When an O atom (bonded to 1 C at 1.49 Å and 2 Al at 1.75 to 2.17 Å; 2.1 Å from the defect's centre; 0.6 Å into the amorphous Al2O3 from the interface at the C face (000-1) of 4H-SiC) at an O vacancy (charge +2; 1.8 Å into the amorphous Al2O3 from the interface at the C face (000-1) of 4H-SiC) in a stack of Al2O3/4H-SiC(0001) interface is calculated with HSE06 ΔSCF (remark: atoms' shifts narrowly missed their lab check; one small model of the interface; includes a wider rearrangement of the stack; atoms move off their sites), the ΔBE (O 1s, same atom, with defect minus without) is 1.42 eV.

We ran r²SCAN ΔSCF on an O atom (neighbours In at 2.12 Å (which has 6 O), In at 2.14 Å (5 O), In at 2.17 Å (6 O), In at 2.29 Å (6 O)) in amorphous In-Ga-Zn-O (In:Ga:Zn = 4:1:1) (defect-free, quenched sample 5) (remark: not checked against measurements; a learned potential made the glass) and found that its O 1s core-level shift (CLS) from the mean O binding energy in the pristine film is 0.13 eV.

We ran HSE06 ΔSCF on r²SCAN geometries on an O atom (neighbours In at 2.08 Å (which has 5 O), In at 2.18 Å (6 O), In at 2.18 Å (6 O), In at 2.25 Å (6 O)) in indium gallium oxide (amorphous, 2 In per 1 Ga) (defect-free, quenched sample 4) (remark: not checked against measurements; a learned potential made the glass) and found that its O 1s core-level shift (CLS) from the mean O binding energy in the pristine film is 0.43 eV.

We ran r²SCAN ΔSCF on r²SCAN+rVV10 geometries on an O atom (in C4H13N2OTi; bonded to H and Ti; donating an H bond to O) of the adsorbed product of the step O-Ti(NMe2)3* + OH → O-Ti(NMe2)2(OH)* + NMe2 (earlier: Ti(NMe2)4 binds at O-H and loses NMe2 as HNMe2) on hydroxylated anatase TiO2(001) slab with 4.7 terminally bound OH per nm² of surface (coverage 0.78 per nm²) (remark: not checked against measurements; the real surface's full reconstruction is left out; the product may have lower forms) and found that its O 1s CLS relative to O coordinated to 2 H in an isolated H2O molecule is -3.71 eV, its initial-state contribution to the O 1s core-level shift relative to O bonded to 2 H in gas-phase H2O is -0.16 eV and its final-state contribution to the O 1s core-level shift relative to O bonded to 2 H in gas-phase H2O is -3.55 eV.

We ran HSE06 ΔSCF on an O atom (bonded to 2 Si at 1.63 to 1.72 Å with an angle of 135°; 2.9 Å from the defect's centre; 0.5 Å into the Si from the interface) at a Si vacancy (charge -2; 2.1 Å into the Si from the interface) in a stack of Si(001)–SiO2 interface subjected to a biaxial compression of 1.5% (remark: atoms' shifts narrowly missed their lab check; one small model of the interface; includes this model's interface dipole) and found that its O 1s binding energy shift relative to the average inside the defect-free amorphous SiO2 is -2.94 eV.

When an O atom (neighbours Ga at 1.78 Å (which has 4 O), Zn at 1.98 Å (4 O), In at 2.08 Å (6 O); 3.25 Å from the defect) at an O vacancy with one H 3.4 Å away (charge -1; as H on metal; the missing O was bonded to 2 Ga and 2 Zn; the metals nearest to the vacant site are Zn at 1.3 Å, Zn at 1.6 Å, Ga at 2.3 Å, In at 2.8 Å and Ga at 3.2 Å) in amorphous InGaZnO4 (cooled at 3 K/ps) is calculated with r²SCAN ΔSCF (remark: not checked against measurements; a learned potential made the glass; it may ionize in a larger cell; metals trap two of the electrons, and in HSE06 such forms are almost never as stable as charge +1; without the cell's charged background, about 0.2 eV higher per unit of positive charge), the O 1s core-level shift (CLS) from the mean O binding energy in the pristine film is -0.52 eV.

We ran r²SCAN ΔSCF on the La-Ge pair (La_{Al}–Ge_{Al}) in sapphire (Al2O3) (charge -1, atom: O with 2 Al at 1.79 to 1.90 Å, 1 La at 2.13 Å and 1 Ge at 2.20 Å, 2.1 Å from the defect) (remark: such values missed their lab check) and found that its O 1s binding energy shift with respect to the pristine bulk is -1.66 eV, its O 1s initial-state CLS vs. defect-free bulk is -1.07 eV and its core-hole screening component of the oxygen 1s XPS chemical shift vs. the defect-free crystal is -0.59 eV.

We ran r²SCAN ΔSCF on r²SCAN+rVV10 geometries on an O atom (bonded to C; O-C 1.14 Å; one of 3 alike) of intact adsorbed Mo(CO)6 on clean β-Ga2O3(010) surface (coverage 0.73 per nm²) (remark: not checked against measurements; the surface is metastable, as it has a lower form) and found that its core-level O 1s binding-energy shift relative to O bonded to C in gaseous hexacarbonylmolybdenum is -0.17 eV, its initial-state part of the O 1s shift (relative to O bonded to C in gaseous hexacarbonylmolybdenum) is 0.81 eV and its final-state (screening) part of the O 1s shift (relative to O bonded to C in gaseous hexacarbonylmolybdenum) is -0.98 eV.

We ran HSE06 ΔSCF on an O atom (bonded to 4 Hf at 2.06 to 2.65 Å; 2.5 Å from the defect's centre; 5.2 Å into the amorphous HfO2 from the interface) at interstitial H (charge +1; 4.0 Å into the amorphous HfO2 from the interface) in a stack of a-HfO2-coated a-SiO2 (remark: atoms' shifts narrowly missed their lab check; one small model of the interface; includes a wider rearrangement of the stack) and found that its ΔBE (O 1s, same atom, with defect minus without) is -0.07 eV.

We ran PBEsol ΔSCF on HSE06 geometries on an O atom (bonded to 2 Si at 1.61 to 1.65 Å with an angle of 142°; 2.7 Å from the defect's centre; 1.0 Å into the amorphous SiO2 from the interface) at an O vacancy with added N (charge 0; spin moment 1 μB; 1.8 Å into the amorphous SiO2 from the interface) in a stack of atomistic model 2 of the all-amorphous SiO2-on-InGaZnO4 stack (remark: atoms' shifts narrowly missed their lab check; one small model of the interface; the mean of any spin-split line) and found that its ΔBE (O 1s, same atom, with defect minus without) is -0.02 eV.

When an O atom (neighbours Ga at 1.85 Å (which has 5 O), Ga at 1.90 Å (3 O), Zn at 1.97 Å (5 O); 3.24 Å from the defect) at an O vacancy (charge 0; the missing O was bonded to 3 Ga; nearest metals Ga at 1.5 Å, Ga at 1.7 Å, Ga at 2.9 Å, Ga at 3.0 Å and Zn at 3.5 Å) in amorphous Ga-Zn oxide (Ga:Zn = 5:1) is calculated with LAK ΔSCF on r²SCAN geometries (remark: not checked against measurements; a learned potential made the glass), the O 1s core-level shift (CLS) from the mean O binding energy in the pristine film is -0.66 eV.

When an O atom (in CH3O; bonded to C, and to 2 Zn of the surface) of the adsorbed product of the step MeOH → OMe* + H* (MeOH dissociates at a bond to H) on bare (10-10) facet of hexagonal wurtzite ZnO (coverage 0.75 per nm²) is calculated with PBEsol ΔSCF on r²SCAN+rVV10 geometries (remark: not checked against measurements; the product may have lower forms), the O 1s core-level shift relative to O bonded to H and C in gas-phase methanol is -3.00 eV.

When the O atom (of those within 4 Å) whose 1s level changes most at an O vacancy holding two H (charge 0) in amorphous In-Ga-Zn-O (In:Ga:Zn = 3:2:1) is calculated with LAK ΔSCF on r²SCAN geometries (remark: not checked against measurements; a learned potential made the glass; some sites include a lasting rearrangement of the glass), the ΔEB(O 1s) relative to the O average in the defect-free film (mean of 8 sites) is -0.09 eV, the O 1s core-level binding energy shift relative to the O average in the defect-free film (minimum over 8 sites) is -0.91 eV, the O 1s BE shift vs. the defect-free film's O mean (highest of 8 sites) is 1.03 eV and the O 1s ΔBE spread (1σ over 8 sites) is 0.62 eV.

When an O atom (bonded to 2 Si at 1.61 to 1.63 Å with an angle of 171°; 2.7 Å from the defect's centre; 1.4 Å into the amorphous SiO2 from the interface at the C face (000-1) of 4H-SiC) at a C dangling bond (backed by three Si) with added F (charge 0; 0.2 Å into the 4H-SiC from the interface at the C face (000-1) of 4H-SiC) in a stack of nitrided SiO2 film on the polar 4H-SiC surfaces is calculated with r²SCAN ΔSCF on HSE06 geometries (remark: atoms' shifts narrowly missed their lab check; one small model of the interface), the O 1s binding energy shift relative to the average inside the defect-free amorphous SiO2 is -0.56 eV.

We ran HSE06 ΔSCF on r²SCAN+rVV10 geometries on an O atom (bonded to H and C; donating an H bond to O) of intact adsorbed hexafluoroacetylacetone (enol) on amorphous Si2N2O terminated with 1.7 NH2, 3.4 OH and 3.4 NH per nm² (coverage 0.85 per nm²) (remark: not checked against measurements; one small patch, and a learned potential made the glass; the surface is metastable, as it has a lower form; at best metastable, as a reacted form is lower) and found that its core-level O 1s binding-energy shift relative to O bonded to H and C in gaseous Hhfac is -2.59 eV.

We ran r²SCAN ΔSCF on an O atom (of a hydroxyl; neighbours Zn at 2.05 Å (which has 4 O), Zn at 2.06 Å (4 O), Zn at 2.09 Å (4 O); H at 1.005 Å; 1.0 Å from the defect) at interstitial H (charge +1; as a hydroxyl; nearest metals Zn at 2.3 Å, Zn at 2.4 Å, Zn at 2.8 Å, Zn at 2.9 Å and In at 2.9 Å) in amorphous In-Ga-Zn oxide (In:Ga:Zn = 1:3:6) (remark: a learned potential made the glass; without the cell's charged background, about 0.2 eV higher per unit of positive charge) and found that its O 1s core-level shift (CLS) from the mean O binding energy in the pristine film is 1.35 eV.

When an O atom (bonded to 3 Al at 1.76 to 2.08 Å; 4.8 Å from the defect's centre; 3.5 Å into the amorphous Al2O3 from the other interface) at an O vacancy (charge 0; 5.4 Å into the amorphous Al2O3 from the interface) in a stack of amorphous Al2O3 on (-201) β-Ga2O3 is calculated with r²SCAN ΔSCF on HSE06 geometries (remark: atoms' shifts narrowly missed their lab check; one small model of the interface; the glass has partly ordered), the ΔBE (O 1s, same atom, with defect minus without) is -0.07 eV.

We ran LAK ΔSCF on r²SCAN geometries on an O atom (neighbours Ga at 1.79 Å (which has 4 O), Ga at 1.88 Å (4 O), Ga at 1.98 Å (3 O); 3.05 Å from the defect) at an O vacancy holding one H (charge -1; as H on metal; the missing O was bonded to 3 Ga; nearest metals Ga at 1.5 Å, Ga at 1.7 Å, Ga at 2.1 Å, Zn at 3.6 Å and Ga at 3.6 Å) in gallium zinc oxide (amorphous, 2 Ga per 1 Zn) (remark: not checked against measurements; a learned potential made the glass; metals trap two of the electrons; without the cell's charged background, about 0.2 eV higher per unit of positive charge) and found that its O 1s core-level shift (CLS) from the mean O binding energy in the pristine film is -0.16 eV.

When an O atom (bonded to 2 Hf at 1.95 to 2.06 Å with an angle of 107°; 2.0 Å from the defect's centre; 3.1 Å into the amorphous HfO2 from the SiO2/HfO2 interface nearest the channel's upper face) at an O vacancy (charge +2; 4.5 Å into the amorphous HfO2 from the SiO2/HfO2 interface nearest the channel's upper face) in a stack of HfO2 on Si(001) with an interfacial SiO2 layer is calculated with PBEsol ΔSCF on HSE06 geometries (remark: atoms' shifts narrowly missed their lab check; one small model of the interface; includes a wider rearrangement of the stack; a final state kept from drawing electrons into an empty level; includes this model's interface dipole), the O 1s BE shift vs. the mean BE inside defect-free a-SiO2 on the channel's top surface is -2.13 eV, the initial-state component of the O 1s BE shift with respect to the mean line in the undefected amorphous SiO2 on the channel's upper face is -0.68 eV and the final-state contribution to the O 1s core-level shift, referenced to the mean line in the defect-free amorphous SiO2 on the channel's upper face is -1.45 eV.

We ran HSE06 ΔSCF on r²SCAN geometries on the Ga-Al pair (Ga_{Hf}–Al_{Hf}) in HfZrO4 (Pc) (polar orthorhombic phase, Hf and Zr in alternate (001) planes, charge -2, atom: O with 1 Al at 1.86 Å and 2 Zr at 2.01 to 2.16 Å, 1.9 Å from the defect) (remark: such values missed their lab check) and found that its oxygen 1s core-electron binding energy minus its value at the same site in the defect-free lattice is -1.11 eV and its O 1s core-level shift with respect to the site-averaged pristine bulk value is -0.87 eV.

We ran PBEsol ΔSCF on HSE06 geometries on an O atom (bonded to 1 Al at 1.77 Å, 1 Zn at 1.94 Å and 1 In at 2.14 Å; 2.5 Å from the defect's centre; 1.8 Å into the amorphous InGa3Zn2O8 from the interface) at N on O's site with added H (charge 0; 1.0 Å into the amorphous InGa3Zn2O8 from the interface) in a stack of a-Al2O3-coated a-InGa3Zn2O8 (remark: atoms' shifts narrowly missed their lab check; one small model of the interface) and found that its O 1s binding energy shift relative to the average inside the defect-free amorphous InGa3Zn2O8 is -0.63 eV, its initial-state component of the O 1s binding-energy shift, referenced to the average peak position inside the pristine a-InGa3Zn2O8 is -0.84 eV and its O 1s CLS, screening part (ref. mean line inside defect-free a-InGa3Zn2O8) is 0.21 eV.

When an O atom (neighbours Zn at 1.90 Å (which has 4 O), In at 2.13 Å (6 O), In at 2.17 Å (6 O), In at 2.40 Å (6 O)) in amorphous In-Ga-Zn-O (In:Ga:Zn = 5:1:6) (defect-free, quenched sample 7) is calculated with r²SCAN ΔSCF (remark: not checked against measurements; a learned potential made the glass), the O 1s core-level shift (CLS) from the mean O binding energy in the pristine film is -0.18 eV.

We ran LAK ΔSCF on r²SCAN geometries on an O atom (neighbours Zn at 1.92 Å (which has 4 O), In at 2.06 Å (5 O), In at 2.18 Å (5 O), In at 2.59 Å (4 O); 3.6 Å from the defect) at an O vacancy (charge 0; the missing O was bonded to 2 In, 1 Ga and 1 Zn; nearest metals In at 1.7 Å, In at 1.9 Å, Zn at 2.6 Å, Ga at 3.2 Å and Ga at 3.3 Å) in amorphous In-Ga-Zn-O (In:Ga:Zn = 5:1:3) (remark: not checked against measurements; a learned potential made the glass) and found that its O 1s core-level shift (CLS) from the mean O binding energy in the pristine film is -0.45 eV.

When an O atom (bonded to Mo) of intact adsorbed MoO2Cl2 on hydroxylated monoclinic HfO2(-111), with 2.3 terminal OH, 2.3 bridging OH and 2.3 H2O per nm² (coverage 0.76 per nm²) is calculated with r²SCAN ΔSCF on r²SCAN+rVV10 geometries (remark: not checked against measurements; a bond of the surface opens), the O 1s BE shift (reference: O attached to Mo in MoO2Cl2 vapor) is -2.43 eV, the O 1s BE shift, initial-state part (reference: O bonded to Mo in gas-phase MoO2Cl2) is -0.82 eV and the final-state relaxation contribution to the O 1s chemical shift from oxygen bonded to molybdenum in the free MoO2Cl2 molecule is -1.61 eV.

We ran r²SCAN ΔSCF on HSE06 geometries on an O atom (bonded to 2 Al at 1.84 to 2.14 Å, 1 Hf at 2.22 Å and 1 Zr at 2.32 Å; 2.2 Å from the defect's centre; 0.1 Å into the amorphous Al2O3 from the interface) at an O vacancy (charge +2; at the interface) in a stack of Hf0.5Zr0.5O2 (orthorhombic, (100) orientation) on Al2O3 (amorphous) (remark: atoms' shifts narrowly missed their lab check; one small model of the interface; the alloy is an ordered stand-in; includes this model's interface dipole) and found that its O 1s BE shift with respect to the mean line of pristine o-Hf0.5Zr0.5O2 is 0.95 eV.

We ran HSE06 ΔSCF on r²SCAN geometries on an O atom (neighbours In at 2.11 Å (which has 5 O), In at 2.17 Å (6 O), In at 2.26 Å (5 O), Zn at 2.27 Å (5 O)) in indium zinc oxide (amorphous, 2 In per 1 Zn) (defect-free, quenched sample 5) (remark: not checked against measurements; a learned potential made the glass) and found that its O 1s core-level shift (CLS) from the mean O binding energy in the pristine film is -0.21 eV.

We ran HSE06 ΔSCF on r²SCAN geometries on an O atom (neighbours Zn at 2.05 Å (which has 4 O), In at 2.11 Å (4 O), Zn at 2.14 Å (5 O), Zn at 2.14 Å (5 O); 2.36 Å from the defect) at an O vacancy with one H 4.6 Å away (charge -1; as H on metal; the missing O was bonded to 3 In and 1 Zn; the metals nearest to the vacant site are In at 1.7 Å, In at 2.3 Å, In at 2.5 Å, In at 2.5 Å and Zn at 3.5 Å) in amorphous In-Zn oxide (In:Zn = 1:1) (remark: not checked against measurements; a learned potential made the glass; it may ionize in a larger cell; metals trap two of the electrons, and in HSE06 such forms are almost never as stable as charge +1; without the cell's charged background, about 0.2 eV higher per unit of positive charge) and found that its O 1s core-level shift (CLS) from the mean O binding energy in the pristine film is -1.53 eV.

We ran r²SCAN ΔSCF on r²SCAN+rVV10 geometries on an O atom (in C3NiO3; bonded to C; O-C 1.17 Å; one of 2 alike) of the adsorbed product of the step Ni(CO)4 → Ni(CO)3* + CO* on bare Rh(111) slab (coverage 1.01 per nm²) (remark: not checked against measurements; the product may have lower forms) and found that its ΔBE(O 1s) vs. O bonded to C in Ni(CO)4(g) (adsorbate-free surface work function Φ added) is -3.92 eV, its O 1s BE shift, initial-state part (adsorbate-free surface WF added, reference: O bonded to C in gas-phase Ni(CO)4) is -0.84 eV and its electronic relaxation part of the work-function-corrected oxygen 1s XPS shift vs. O attached to C in Ni(CO)4 vapour (Φ of the adsorbate-free surface added) is -3.08 eV.

We ran HSE06 ΔSCF on r²SCAN+rVV10 geometries on an O atom (in H2IO3Si; bonded to O and Si) of the adsorbed product of the step O-SiH2I* + O3 → O-SiHI(OOOH)* (earlier: SiH2I2 binds at O-H and loses I as HI) on OH-terminated α-cristobalite SiO2(101) bearing 4.9 single Si–OH groups per square nanometer (coverage 0.61 per nm²) (remark: not checked against measurements; the product may have lower forms) and found that its O 1s BE shift (reference: O attached to O in O3 vapor) is -2.69 eV.

We ran r²SCAN ΔSCF on an O atom (neighbours Ga at 1.84 Å (which has 4 O), Ga at 1.97 Å (3 O), In at 2.14 Å (6 O); 2.52 Å from the defect) at an O vacancy with one H 2.6 Å away (charge -1; as H on metal; the missing O was bonded to 1 In and 2 Ga; the metals nearest to the vacant site are Ga at 1.4 Å, In at 1.9 Å, Ga at 2.1 Å, Zn at 3.1 Å and Ga at 3.4 Å) in amorphous In-Ga-Zn oxide (In:Ga:Zn = 1:4:1) (remark: not checked against measurements; a learned potential made the glass; metals trap two of the electrons, and in HSE06 such forms are almost never as stable as charge +1; without the cell's charged background, about 0.2 eV higher per unit of positive charge) and found that its O 1s core-level shift (CLS) from the mean O binding energy in the pristine film is -0.28 eV.

When an O atom (bonded to Mo) of intact adsorbed MoO2Cl2 on bare diamond(100) with an (2×1) reconstruction of symmetric dimers (coverage 0.99 per nm²) is calculated with HSE06 ΔSCF on r²SCAN+rVV10 geometries (remark: not checked against measurements; partly dissociated, with a bond stretched by over 18%; less sure, as electrons probably drifted into a level that the hole pulls down), the O 1s BE shift (reference: O attached to Mo in MoO2Cl2 vapor) is -1.83 eV.

We ran HSE06 ΔSCF on r²SCAN+rVV10 geometries on an O atom (in HO4Ru; bonded to Ru, and to Ge of the surface) of reacted RuO4 (turned into HO4Ru (with H from the slab, on Ge)) on OH/H-terminated Ge(100)-(2×1) (one of each per dimer, all OH on the same side of the dimer row) (coverage 0.78 per nm²) (remark: not checked against measurements; other products may be lower) and found that its O 1s BE shift (reference: O attached to Ru in RuO4 vapor) is -4.90 eV.